## HfTiBC (space group Pmc2₁, no. 26), (1,1) superlattice
DFT (PBEsol) results
mean nearest-neighbour (NN) distance of carbon for a coordination number of 2: 1.710 Å